Simulation summary

With r²SCAN, we obtain for V_Ga near the a-Al$_2$O$_3$/a-InGa$_3$Zn$_2$O$_8$ interface (2.2 Å into the a-InGa$_3$Zn$_2$O$_8$ from interface 1) (remark: one site in one model; the glass itself may hold the carrier; the defect moves or rebonds away from this site; includes a wider rearrangement of the stack; the same calculation in HSE06 missed its lab check) a -1/-3 trap level above the valence band edge of amorphous InGa$_3$Zn$_2$O$_8$ of 0.76 eV.